a symmetry test for piezoelectricity predicts that cubic sodium sulfide has a largest shear component of the piezoelectric tensor d<sub>ij</sub> of 0.0 pC/N.